First-principles data

GGA-PBEsol predicts that the (010) surface of ZrWMoN2 in Cc (10.4 Å film) has a work function φ of 3.41 eV. rev-vdW-DF2 gives the (11-20) surface of BaYZn2Ge2 in P-3m1 (8.5 Å film) a work function φ of 3.53 eV. TASK predicts that the (010) surface of TiMo3 in Cmmm (4.5 Å film) has a work function φ of 4.20 eV. HSE predicts that a (010) slab of Sc₃Rh in #62 (12.6 Å slab) has a work function φ of 2.97 eV.